Crystal; Symmetry; Case; Functional; Remark; Result; experiment
Li3Cu3P2S8; P1; -; PBEsol+D3; doubtful: it includes the strain energy of another functional's geometry; formation energy -0.8 eV atom⁻¹; -
Ag6SnSO8; I41/amd; +2% biaxial strain in the (110) plane; MACE-MPA-0 (machine-learned potential); -; V/N 16 A^3/atom; -
AgCuCl6; R-3; under 1.5 GPa pressure; r²SCAN; -; dilatation ΔV/V -5.133 %; -
ZnSe; R3m; biaxially strained by +1% in the (0001) plane; GGA-PBEsol; -; "harmonic mean of the directional hole effective masses 0.238 m_0; energy relative to the unstrained structure 1.631 meV per atom; average in-plane stress (σ_xx + σ_yy)/2 (tensile > 0) 1.290 GPa"; unstrained ZnSe (F-43m): hole mass 0.6 m_e (density-of-states)
BaCu2O2; I41/amd; -; HSEsol; -; calculated E_g 2.6 eV; -
TaW3S4Te4; Pm; -; r²SCAN+D3(BJ); -; V/N 22 A^3/atom; -
Cd3ZnS3Te; P3m1; -; SevenNet-0+D3(BJ) (machine-learned potential); without LO-TO splitting; highest phonon wavenumber at q = 0 (without LO–TO splitting) 304 cm-1; -
C34H16; P21/c; biaxially strained by -2.25% in the (001) plane; r²SCAN+rVV10; -; "harmonic mean of the directional hole effective masses 2.301 m_0; energy relative to the unstrained structure 0.598 meV per atom; average in-plane stress (σ_xx + σ_yy)/2 (tensile > 0) -0.491 GPa"; -
Cs2Ag2HfS4; C222; using the Cs2Na2HfS4 cell parameters; HLE17; -; calculated minimum direct band gap 3.328 eV; -
Zr2FePd; P4/mmm; ferromagnetic alignment; r²SCAN; -; V/N 18 A^3/atom; -
Y2RePt3Si4; P-4m2; biaxially strained by +1.5% in the (001) plane; DFT-LDA; -; DOS near E_F (about ±0.2 eV) 0.371 states/eV per atom; -
PbZnSSe; R3m; -; PET-OMAD-S (machine-learned potential); without LO-TO splitting; highest phonon wavenumber at q = 0 (without LO–TO splitting) 275 cm-1; -